Calculated properties

| formula | space group | case | method | remark | result |
|---|---|---|---|---|---|
| Ca2Au3Bi | P6/mmm | Sr substituting for Ca (next to 12 Au and 2 Ca), 1 in 12 | HSE06 | doubtful | density of states within about 0.4 eV of the Fermi level 0.288 states/eV per atom |
| tetragonal Hf₂ZrTiN₄ (hafnium zirconium titanium nitride) | P4/mmm | carbon substitutional on nitrogen (CN) (next to 4 Hf and 2 Zr), 1 of 16 replaced | SOGGA | - | density of states within about 0.4 eV of the Fermi level 0.377 states/eV per atom |
| cubic RhPtSi (rhodium platinum silicide) | F4̄3m | aluminum substitutional on platinum (AlPt), 1 of 8 replaced | MS-B86bl | doubtful: it includes the strain energy of another functional's geometry | substitution energy 0.75 eV |
| trigonal Hg₅ZnTe₆ (mercury zinc telluride) | P3m1 | - | B3LYP | - | calculated widest gap near the Fermi level 0.407 eV; calculated gap between filled and empty levels 0.407 eV |
| monoclinic Sr₂ZnNSb | P2₁/m | aluminum substitutional on zinc (AlZn), 1 of 8 replaced | BLYP | doubtful: it includes the strain energy of another functional's geometry | substitution energy -0.01 eV |
| monoclinic Y₂HfZrN₄ (yttrium hafnium zirconium nitride) | P2/m | neutral yttrium-on-hafnium antisite (YHf), 32-atom simulation cell | HSE06 | - | density of states within about 0.4 eV of the Fermi level 0.176 states/eV per atom |
| Zr2NbRh | P4/mmm | - | PET-OMAD-S (machine-learned potential) | without LO-TO splitting | highest zone-center phonon frequency 204 cm⁻¹ |
| tetragonal AgCd₂AlS₄ (silver cadmium aluminum sulfide) | I4̄2m | (100) face, 8.6 Å thick film | HSE03 | - | calculated smallest direct gap 2.316 eV |
| rhombohedral Ba-Zn-Al compound BaZn₂Al | R3̄m | - | SevenNet-l3i5 (machine-learned potential) | - | shear modulus (Hill average) 13.39 GPa; Young's modulus (Hill average) 35.62 GPa; elastic constant C11 62.38 GPa; elastic constant C12 27.70 GPa; elastic constant C13 19.63 GPa; elastic constant C33 56.97 GPa |
| tetragonal Hf-Rh-Pt-Zn compound HfRhPtZn | I4̄m2 | gold substitutional on platinum (AuPt), 1 of 8 replaced | r2SCAN | - | lattice constant a 4.129 Å; lattice constant c 7.322 Å; mean distance from the doped site to its 12 nearest neighbours 2.832 Å; change in volume per atom 0.403 % |
| tetragonal ZrNi₄P₂ (zirconium nickel phosphide) | P4₂/mnm | - | HSE06 | doubtful: it includes the strain energy of another functional's geometry | formation energy -0.86 eV per atom |
| cubic Pd-Au-In compound PdAuIn₂(110) slab | Fm3̄m | 4.7 Å thick film | r²SCAN+rVV10 | doubtful | density of states within about 0.2 eV of the Fermi level 0.333 states/eV per atom |